Calculated properties

[HSE06] monoclinic hafnia [P21/c], lanthanum substitutional on hafnium paired with an yttrium substitutional on hafnium (La_Hf–Y_Hf) (remark: the host may rearrange around La_Hf–Y_Hf(+1); a lower state of La_Hf–Y_Hf(+1) may be missing; the host may rearrange around La_Hf(+2); the host may rearrange around Y_Hf(+1)): association energy (Fermi level at the host's own trapped hole's level, isolated defects minus complex) = 0.95 eV